| Crystal | Symmetry | Method | Remark | Result |
|---|---|---|---|---|
| Cs2Ag2HfSeS3 | P1 | r2SCAN | doubtful | reciprocal of the direction-averaged inverse hole effective mass 0.889 m_0 |
| K4SeSO6 | P3m1 | LDA | doubtful | reciprocal of the direction-averaged inverse hole effective mass 6.127 m_0 |
| Zn5SSe4 | I-4m2 | PBEsol | - | reciprocal of the direction-averaged inverse hole effective mass 0.263 m_0; G_VRH 29.87 GPa; Young's modulus (Voigt–Reuss–Hill average) 78.10 GPa; c11 115.4 GPa; c12 32.54 GPa |
| Li2ThSnSe4 | P2/m | rVV10 | doubtful | reciprocal of the direction-averaged inverse hole effective mass 0.537 m_0 |
| Fr2Cs3HBr4 | Cm | AM05 | doubtful | reciprocal of the direction-averaged inverse hole effective mass 2.656 m_0 |
| ZrAuGa | F-43m | rMGGAC | - | reciprocal of the direction-averaged inverse hole effective mass 0.593 m_0 |
| Cd3HgSSeTe2 | Amm2 | r2SCAN | - | reciprocal of the direction-averaged inverse hole effective mass 0.138 m_0; max. Γ phonon freq. (computed cell) 246.9 cm⁻¹; ΔH_mix relative to Hg4SSeTe2 (Amm2) and Cd4SSeTe2 (Amm2) 6.736 meV/atom |
| NaLi2O3 | R32 | PBEsol | - | reciprocal of the direction-averaged inverse hole effective mass 2.274 m_0; max. Γ phonon freq. (computed cell) 794.9 cm⁻¹ |
| GaAl2P2N | Imm2 | MVS | - | reciprocal of the direction-averaged inverse hole effective mass 0.386 m_0 |
| Ca2PtSe | P4/mmm | r2SCAN | - | reciprocal of the direction-averaged inverse hole effective mass 0.320 m_0 |
| Al2GaAs3 | R3 | r²SCAN+D3(BJ) | - | reciprocal of the direction-averaged inverse hole effective mass 0.267 m_0 |
| Mg2ZnN2 | C2/m | HSE06 | doubtful | reciprocal of the direction-averaged inverse hole effective mass 0.619 m_0 |